Crystal & Symmetry & Case & Method & Remark & Result \\
\hline
Zn8S5Se3 & P3m1 & under uniaxial strain of -2% in the [1-100] direction & PBEsol & - & computed minimum vertical band gap 1.316 eV \\
AlYSc2O6 & P-6m2 & - & PBEsol & doubtful & reciprocal of the direction-averaged inverse hole effective mass 2.619 m_0 \\